We ran LDA on In3GaAs2Sb2 (space group Pm) and found that its DOS near EF (about ±0.4 eV) is 0.390 states/eV per atom. We ran r2SCAN+SOC on a selenium atom occupying a sulfur lattice site (SeS) (5-fold site) in Ba2CuHgS4 (space group P4/mmm) (1 in 16) (remark: doubtful) and found that its DOS near EF (about ±0.4 eV) is 0.116 states/eV per atom. When Ga2AlBN2As2 (space group Pm) is calculated with PBE, the DOS near EF (about ±0.4 eV) is 0.097 states/eV per atom. We ran PBE+D3(BJ) on an iodine atom occupying a tellurium lattice site (ITe) in zirconium ditelluride (space group P-3m1) (under +1% of biaxial strain in the (0001) plane, 12.5% I) and found that its DOS near EF (about ±0.4 eV) is 0.400 states/eV per atom. We ran PBE+D2 on Ga5Al3N3As5 (space group P3m1) and found that its DOS near EF (about ±0.4 eV) is 0.067 states/eV per atom. We ran r2SCAN on CuAl (space group P-6m2) and found that its DOS near EF (about ±0.4 eV) is 0.231 states/eV per atom. When NaLiFe2As2 (space group P4mm) is calculated with PBE, the DOS near EF (about ±0.4 eV) is 0.626 states/eV per atom. When Hf4Ni7Ge6 (space group Im-3m) is calculated with LDA, the DOS near EF (about ±0.4 eV) is 0.723 states/eV per atom. We ran LDA on Hf2Sn2S3Te3Se2 (space group Pm) and found that its DOS near EF (about ±0.4 eV) is 0.249 states/eV per atom. When Ti3HfCN3 (space group R3m) is calculated with PBEsol, the DOS near EF (about ±0.4 eV) is 0.343 states/eV per atom. We ran PBEsol on a neutral Ag-on-Sn antisite (site 2 of 2) in Au3Ag3Sn2 (space group P-6m2) (24-atom cell) (remark: doubtful) and found that its DOS near EF (about ±0.4 eV) is 0.273 states/eV per atom. When a lithium atom occupying a silver lattice site (LiAg) in AgCu2 (space group P-3m1) (1 in 9) is calculated with r2SCAN (remark: doubtful), the DOS near EF (about ±0.4 eV) is 0.294 states/eV per atom. We ran SCAN on V3BiSb (space group R-3m) and found that its DOS near EF (about ±0.4 eV) is 0.811 states/eV per atom. We ran r2SCAN+SOC on a neutral missing molybdenum atom (VMo) in WMoO2S2 (space group P-6m2) (24-atom cell) (remark: doubtful: the average over energy may be far from the value at the Fermi level itself, and can even change the other way) and found that its DOS near EF (about ±0.4 eV) is 0.098 states/eV per atom. When a neutral missing iridium atom (VIr) in IrCo2Ga3 (space group P4/mmm) (24-atom cell) is calculated with r2SCAN, the DOS near EF (about ±0.4 eV) is 0.380 states/eV per atom, the DOS spin polarization near EF is 14.75 %, the net magnetic moment of the simulation cell (spin only) is 4.275 μ_B and the largest atomic spin magnetic moment is 0.770 μ_B. We ran PBE on L12 ScPd3 (space group Pm-3m) (remark: doubtful) and found that its DOS near EF (about ±0.4 eV) is 0.523 states/eV per atom.